Computed values

formula, symmetry, system, functional, maximum host-atom displacement [Å]
Ge3Si2C, "Cm, no. 8", "neutral silicon vacancy (next to 1 C), supercell of 36 atoms", DFT (PBEsol), 0.440
Mg2AsH, "P4/mmm, no. 123", "neutral hydrogen self-interstitial, supercell of 32 atoms", DFT (PBEsol), 0.993
YSc2In2N5, "R-3m, no. 166", "neutral copper interstitial, supercell of 30 atoms", DFT (PBEsol), 0.404
wurtzite AlP, -, "neutral aluminum self-interstitial, supercell of 36 atoms", r2SCAN meta-GGA, 0.076
AlB2-type MnB2, P6/mmm, "neutral B interstitial, 24-atom cell", DFT (PBE), 0.404
Si2CGe, "P3m1, no. 156", "neutral silicon vacancy (site 1 of 4), supercell of 32 atoms", DFT (PBEsol), 0.453
InBPSb, "R3m, no. 160", "neutral boron vacancy, supercell of 28 atoms", r2SCAN meta-GGA, 0.473
GeSi3O8, "C2, no. 5", "neutral fluorine interstitial, supercell of 24 atoms", r2SCAN meta-GGA, 0.787
TaNbN2, "P-3m1, no. 164", "neutral boron interstitial, 32-atom supercell at +1.2% (0001) epitaxial strain", DFT (PBE), 1.532
Hf2IrAgSn2, "R3m, no. 160", "neutral hafnium self-interstitial, supercell of 24 atoms", DFT-LDA, 0.132
Pb2HfTiO6, "P4mm, no. 99", "neutral oxygen self-interstitial, supercell of 30 atoms", DFT (PBE), 0.749
Zr2Sn2S7Se, "Cm, no. 8", "neutral tin self-interstitial, supercell of 24 atoms", r2SCAN meta-GGA, 0.310
anti-Ruddlesden-Popper Ca4Sb2O, -, "neutral calcium vacancy (10-fold site), supercell of 35 atoms", r2SCAN meta-GGA, 0.342
SbAlSe3, "P3m1, no. 156", "neutral aluminum self-interstitial, supercell of 35 atoms", PBE+D3(BJ), 1.778
InGaAl4As6, P2, "neutral In interstitial, 24-atom cell", r2SCAN meta-GGA, 2.418
cubic BaZrO3, "Pm-3m, no. 221", "neutral hydrogen interstitial, supercell of 35 atoms", DFT (PBEsol), 0.301
Na6SbBi, "P-6m2, no. 187", "neutral lithium interstitial, supercell of 24 atoms", DFT (PBE), 3.027
SrCa6Pb, P4/mmm, "neutral Ca interstitial, 32-atom cell", DFT (PBEsol), 0.882
In2GaB3N3P3, "P31m, no. 157", "neutral boron self-interstitial, supercell of 36 atoms", DFT (PBE), 0.734
In2GaAlO6, "P-6m2, no. 187", "neutral aluminum self-interstitial, supercell of 30 atoms", DFT (PBE), 2.040
RbThCuS3, "Cmcm, no. 63", "neutral hydrogen interstitial, supercell of 36 atoms", r2SCAN meta-GGA, 0.086
PdTe, P42/m, "neutral Pd interstitial, 32-atom cell", DFT (PBEsol), 1.346
Si5C3, Pm, "neutral Si vacancy (site 3 of 5), 32-atom cell", DFT (PBEsol), 0.466
La2LuScO6, "Pm, no. 6", "neutral oxygen vacancy (site 4 of 6), supercell of 30 atoms", DFT (PBEsol), 0.181